Computed values

When the adsorbed product of the step O-TaCl4* + NH3 → O-TaCl3(NH2)* + HCl (earlier: TaCl5 binds at O-H and loses Cl as HCl) on low-cristobalite SiO2 (101) facet terminated by single silanols at 4.9/nm² (coverage 0.61 × 10¹⁴ cm⁻²) is calculated with r2SCAN on r2SCAN+rVV10 geometries (remark: the product may have lower forms), the vacuum level with the adsorbate relative to that of the adsorbate-free surface is 0.01 eV.

When reacted InMe3 (split into C2H6In (on Ge) and CH3 (on Ge)) on Ge(100)-(2×1) with the dangling bond of every dimer atom saturated by one H (coverage 0.78 × 10¹⁴ cm⁻²) is calculated with r2SCAN on r2SCAN+rVV10 geometries (remark: other products may be lower), the vacuum level with the adsorbate relative to that of the adsorbate-free surface is -0.39 eV.

When the adsorbed product of the step O-H* + SiH(NMe2)3 → O-SiH(NMe2)2* + HNMe2 on hydroxylated α-Al2O3(0001), with 5.1 terminal OH and 5.1 bridging OH per nm² (coverage 0.73 per nm²) is calculated with r2SCAN on r2SCAN+rVV10 geometries (remark: the product may have lower forms), the vacuum level with the adsorbate relative to that of the adsorbate-free surface is -0.50 eV.

When the adsorbed product of the step O-HfCl3* + H2O → O-HfCl2(OH)* + HCl (earlier: HfCl4 binds at O-H and loses Cl as HCl) on hydroxylated m-HfO2(001) at a bridging OH coverage of 7.6 nm⁻² (coverage 0.95 × 10¹⁴ cm⁻²) is calculated with r2SCAN on r2SCAN+rVV10 geometries (remark: the product may have lower forms), the vacuum level with the adsorbate relative to that of the adsorbate-free surface is 0.64 eV.

We ran r2SCAN on r2SCAN+rVV10 geometries on the adsorbed product of the step Hf(NMe2)3* → Hf(NMe2)2* + NMe2* (earlier: Hf(NMe2)4 dissociates at its bond to NMe2) on bare amorphous InGaZnO4 (coverage 0.86 per nm²) (remark: one small patch, and a learned potential made the glass; the product may have lower forms) and found that its vacuum level with the adsorbate relative to that of the adsorbate-free surface is -1.08 eV.

When reacted TiI4 (split into I3Ti (on O and Zr) and I (on Zr)) on bare monoclinic ZrO2(-111) (coverage 0.75 per nm²) is calculated with r2SCAN on r2SCAN+rVV10 geometries (remark: other products may be lower), the vacuum level with the adsorbate relative to that of the adsorbate-free surface is 0.87 eV.

When the adsorbed product of the step N-H* + MgCp2 → N-Mg(C5H5)* + CpH on AlN(10-10) with one NH2 adsorbed at each top-layer Al site and one H at each top-layer N site (coverage 1.08 × 10¹⁴ cm⁻²) is calculated with r2SCAN on r2SCAN+rVV10 geometries (remark: the product may have lower forms), the vacuum level with the adsorbate relative to that of the adsorbate-free surface is 0.51 eV.